First-principles data

According to rVV10, a two-dimensional (2D) nanosheet of Br6 Li2 U1 (P-31c) (1L) (remark: not the ground state) has a hole mass (harmonic mean over directions) of 5.550 m_e and a largest spin moment on one atom of 1.940 μB. At the rVV10 level, Zr2SSe3 (Pmn21) shows a hole mass (harmonic mean over directions) of 0.285 m_e, a shear modulus (Hill average) of 18.60 GPa, a Young's modulus (Hill average) of 47.39 GPa and a Poisson's ratio (Hill average) of 0.274. At the vdW-DF-C09 level, YBiO4 (C2/c) shows a hole mass (harmonic mean over directions) of 3.334 m_e. According to r²SCAN+D3(BJ), a sheet of BiSb3Te6 (Pm) (1 layer) has a hole mass (harmonic mean over directions) of 0.501 m_e.